Simulation summary

DD-PBE0 on HSE06 geometries run on β-Ga₂O₃ in C2/m, Tc atom occupying a Ga lattice site, charge state +3, total spin 1/2, Ga site with CN = 4 (avg. Ga–O 1.84 Å), point group ≈ Cs finished: net spin on all the Ga atoms = 0.03 electrons, net spin on all the O atoms = 0.28 electrons, net spin on all the Tc atoms = 0.70 electrons
HSE run on InGaZnO₄ in P2/m, Li atom occupying a Zn lattice site complexed with a Hf atom occupying an In lattice site, row-type Ga/Zn arrangement, defect charge +1, spin state 1/2, In position with CN = 6 (O ligands, mean distance 2.19 Å), roughly C1-symmetric finished: net spin on all the Ga atoms = -0.02 electrons, net spin on all the Hf atoms = 0.00 electrons, net spin on all the In atoms = 0.00 electrons, net spin on all the Li atoms = 0.00 electrons, net spin on all the O atoms = 1.02 electrons, net spin on all the Zn atoms = 0.01 electrons
r2SCAN on HSE06 geometries run on zinc-blende GaP, Hf atom occupying a Ga lattice site, charge state 0, S = 1/2, approximate D2 symmetry finished: net spin on all the Ga atoms = 0.20 electrons, net spin on all the Hf atoms = 0.53 electrons, net spin on all the P atoms = 0.27 electrons
HSE run on diamond cubic Si in Fd-3m, Pt substitutional complexed with a Ga substitutional, spin-1/2 center with charge 0, near-Cs symmetry finished: net spin on all the Ga atoms = 0.02 electrons, net spin on all the Pt atoms = 0.21 electrons, net spin on all the Si atoms = 0.77 electrons
DD-PBE0 on HSE06 geometries run on hexagonal GaN, S atom occupying a N lattice site complexed with a Li atom occupying a Ga lattice site, spin-1/2 center with charge 0, near-Cs symmetry finished: net spin on all the Ga atoms = -0.01 electrons, net spin on all the Li atoms = 0.03 electrons, net spin on all the N atoms = 0.95 electrons, net spin on all the S atoms = 0.03 electrons
r2SCAN on HSE06 geometries run on α-quartz SiO₂, Ga atom occupying a Si lattice site complexed with a Ga atom occupying a Si lattice site, charge state -1, total spin 1/2, approximate point group C1 finished: net spin on all the Ga atoms = -0.01 electrons, net spin on all the O atoms = 1.01 electrons, net spin on all the Si atoms = 0.00 electrons
DD-PBE0 on HSE06 geometries run on B1 MgO, Sc atom occupying a Mg lattice site complexed with a Ga atom occupying a Mg lattice site, +1 charge state, S = 1/2, near-C2v symmetry (remark: this charge is never the stable one) finished: net spin on all the Ga atoms = 0.42 electrons, net spin on all the Mg atoms = 0.06 electrons, net spin on all the O atoms = 0.52 electrons, net spin on all the Sc atoms = 0.00 electrons
r2SCAN on HSE06 geometries run on rutile SnO₂ in P4₂/mnm, In atom occupying a Sn lattice site complexed with a Ga atom occupying a Sn lattice site, spin-1/2 center with charge -1, near-Cs symmetry finished: net spin on all the Ga atoms = -0.01 electrons, net spin on all the In atoms = -0.01 electrons, net spin on all the O atoms = 1.03 electrons, net spin on all the Sn atoms = -0.01 electrons